DFT results

Formula  Symmetry  Method  Volume [A^3/atom]
NaTiNSe  #59  r2SCAN+rVV10  16
CuHgAlCl6  #5  r2SCAN+D4  25
PdTeIBr  #2  r2SCAN+rVV10  29
gamma-InSe  -  optB86b-vdW  30
RhNbO4  #119  vdW-DF-cx  12
BaCdSbH  P4/nmm  r2SCAN+rVV10  25
Ag2TeBr6  R-3  r2SCAN+rVV10  29
SrIn2Pb2  #139  PBEsol  32
SrMg2In2  #139  PBEsol  27
Ge2P2S6  #2  r2SCAN+rVV10  22
RuPtP  #216  r2SCAN  14
MgTi4C2S  #187  r2SCAN  14